Calculated properties

Crystal & Theory & Remark & Result \\
\hline
Ba3Co on amorphous HfO2 & DFT (r2SCAN) & a learned potential made the glass & work function of the parted electrode 2.37 eV \\
Ti3Al on amorphous HfO2 & DFT (r2SCAN) & a learned potential made the glass & work function of the parted electrode 3.55 eV; unrelaxed work of separation 3.65 J/m² \\
Ti3W on amorphous ZrO2 & DFT (r2SCAN) & a learned potential made the glass & work function of the parted electrode 3.56 eV; unrelaxed work of separation 4.24 J/m² \\
VZr on amorphous Al2O3 & DFT (r2SCAN) & a learned potential made the glass & work function of the parted electrode 3.44 eV; unrelaxed work of separation 3.31 J/m² \\
InZr on amorphous ZrO2 & DFT (r2SCAN) & a learned potential made the glass & work function of the parted electrode 3.55 eV; unrelaxed work of separation 2.12 J/m² \\
MoPd on amorphous ZrO2 & DFT (r2SCAN) & a learned potential made the glass & work function of the parted electrode 4.39 eV; unrelaxed work of separation 1.51 J/m² \\
Ni3Pt on amorphous ZrO2 & DFT (r2SCAN) & a learned potential made the glass & work function of the parted electrode 4.49 eV; unrelaxed work of separation 1.97 J/m² \\
BaCu on amorphous ZrO2 & DFT (r2SCAN) & a learned potential made the glass & work function of the parted electrode 2.34 eV; unrelaxed work of separation 2.53 J/m² \\
IrTa on amorphous HfO2 & DFT (r2SCAN) & a learned potential made the glass & work function of the parted electrode 4.11 eV; unrelaxed work of separation 3.53 J/m² \\
Nb3Ba on amorphous HfO2 & DFT (r2SCAN) & a learned potential made the glass & work function of the parted electrode 2.39 eV; unrelaxed work of separation 2.13 J/m² \\
Cu3Hf on amorphous ZrO2 & DFT (r2SCAN) & a learned potential made the glass & work function of the parted electrode 3.88 eV; unrelaxed work of separation 2.52 J/m² \\
Hf3Au on amorphous HfO2 & DFT (r2SCAN) & a learned potential made the glass & work function of the parted electrode 3.59 eV; unrelaxed work of separation 3.54 J/m² \\
Mo3Al on amorphous Al2O3 & DFT (r2SCAN) & a learned potential made the glass & work function of the parted electrode 4.06 eV; unrelaxed work of separation 1.83 J/m² \\
ScTi on amorphous ZrO2 & DFT (r2SCAN) & a learned potential made the glass & work function of the parted electrode 3.26 eV; unrelaxed work of separation 4.75 J/m² \\
Au3Cr on amorphous HfO2 & DFT (r2SCAN) & a learned potential made the glass & work function of the parted electrode 4.44 eV; unrelaxed work of separation 1.50 J/m² \\
In3Pt on amorphous Al2O3 & DFT (r2SCAN) & a learned potential made the glass & work function of the parted electrode 3.98 eV; unrelaxed work of separation 0.477 J/m² \\